DFT results

formula & theory & remark & result \\
\hline
amorphous Si$_{10}$B$_{42}$C$_{48}$ (density 2.847 g/cm³) & r²SCAN+rVV10 & a learned potential made the glass; the glass is under strong stress; this method failed its lab check; its conductivities tend to be low & thermal conductivity (Allen-Feldman, 100 K) 0.489 W/m·K; thermal conductivity (Allen-Feldman, 150 K) 0.879 W/m·K; thermal conductivity (Allen-Feldman, 200 K) 1.23 W/m·K; thermal conductivity (Allen-Feldman, 250 K) 1.52 W/m·K; thermal conductivity (Allen-Feldman, 400 K) 2.06 W/m·K; thermal conductivity (Allen-Feldman, 500 K) 2.26 W/m·K \\
amorphous Ga$_{17}$Ge$_{6}$Sb$_{27}$Te$_{50}$ & r²SCAN+rVV10 & a learned potential made the glass; this method failed its lab check; its conductivities tend to be low & thermal conductivity (Allen-Feldman, 100 K) 0.139 W/m·K; thermal conductivity (Allen-Feldman, 150 K) 0.145 W/m·K; thermal conductivity (Allen-Feldman, 200 K) 0.147 W/m·K; thermal conductivity (Allen-Feldman, 250 K) 0.148 W/m·K; thermal conductivity (Allen-Feldman, 400 K) 0.149 W/m·K; thermal conductivity (Allen-Feldman, 500 K) 0.149 W/m·K \\
amorphous Zn46In35Ga19 oxide & r²SCAN+rVV10 & a learned potential made the glass; this method failed its lab check; its conductivities tend to be low & thermal conductivity (Allen-Feldman, 100 K) 0.453 W/m·K; thermal conductivity (Allen-Feldman, 150 K) 0.582 W/m·K; thermal conductivity (Allen-Feldman, 200 K) 0.669 W/m·K; thermal conductivity (Allen-Feldman, 250 K) 0.728 W/m·K; thermal conductivity (Allen-Feldman, 400 K) 0.817 W/m·K; thermal conductivity (Allen-Feldman, 500 K) 0.843 W/m·K \\
amorphous 25Ta$_{2}$O$_{5}$·38.7BaO·21.2TiO$_{2}$·15GeO$_{2}$ & r²SCAN+rVV10 & a learned potential made the glass; this method failed its lab check; its conductivities tend to be low & thermal conductivity (Allen-Feldman, 600 K) 0.646 W/m·K \\